Simulation summary

Ti2NbBa3O9 (P-3m1), neutral Nb_Ti, 30-atom cell; PBEsol+DMFT; largest lasting moment of a d shell in the paramagnet: 0.209 μB; largest instantaneous moment of a d shell: 1.511 μB
GaMnGe (P4/nmm); PBEsol+DMFT; largest lasting moment of a d shell in the paramagnet: 2.480 μB; largest instantaneous moment of a d shell: 2.946 μB
SnCrV3Te8 (R3m); PBEsol+DMFT; largest lasting moment of a d shell in the paramagnet: 3.451 μB; largest instantaneous moment of a d shell: 3.654 μB
In2NiTe4 (I-4), neutral V_In (site 2 of 2), 35-atom cell; PBEsol+DMFT; largest lasting moment of a d shell in the paramagnet: 0.560 μB; largest instantaneous moment of a d shell: 1.043 μB